Cs4Ta2Ni3Zn2As7 (space group P-4m2); r2SCAN+rVV10; shear modulus 22 GPa; Young's modulus 55 GPa
silver copper vanadium oxide AgCu<sub>2</sub>VO<sub>4</sub> (space group C2/c); r²SCAN; density 5.73 g/cm³; energy above competing phases 42 meV/atom; cohesive energy 4.69 eV/atom
vanadium(IV) sulfide (VS<sub>2</sub>) (space group R-3m), scheme: MBD-FI, parts: layers; HSE06 without dispersion (on r2SCAN+rVV10's structures); exfoliation energy in HSE06 without a dispersion term -0.9 meV/Å²
(001)-oriented Zn<sub>5</sub>Rb<sub>22</sub>As<sub>10</sub>O surface (space group P-1); r2SCAN+rVV10; surface energy 0.21 J/m2
Hf9Pd8Sn7 (space group F-43m); r²SCAN; formation energy -0.66 eV/atom
(110)-oriented intermetallic Mn<sub>5</sub>FeCo<sub>6</sub> surface (space group Cmmm); r²SCAN; work function 4.02 eV
SmCo2Ge2 (space group I4/mmm); r²SCAN; volume 16.3 Å³/atom
intermetallic Ba<sub>2</sub>Mg<sub>17</sub> (space group R-3m); r²SCAN; magnetic moment 0.00 μB/atom